Calculated properties

1. Al1 Ga1 O2 S2 Zn1 (No. 5): SevenNet-0 (machine-learned potential) Hill shear modulus 28.17 GPa, Hill Young's modulus E$_{H}$ 72.05 GPa, max. Γ phonon freq. (computed cell) 652.4 cm^-1, energy relative to the composition-weighted average of ZnGaAlS$_{4}$ and ZnGaAlO$_{4}$ in their I$\bar{4}$ forms 96.10 meV per atom, Poisson's ratio ν$_{H}$ in the Hill approximation 0.279, polycrystalline longitudinal sound velocity 5.067 km s⁻¹
2. Ga1 Zr5 (No. 65): PET-OMat-S (machine-learned potential) Hill shear modulus 28.50 GPa, Hill Young's modulus E$_{H}$ 76.87 GPa, Poisson's ratio ν$_{H}$ in the Hill approximation 0.349, polycrystalline longitudinal sound velocity 4.265 km s⁻¹, polycrystalline shear wave velocity 2.056 km s⁻¹, θ$_{D}$ from elastic constants 247.1 K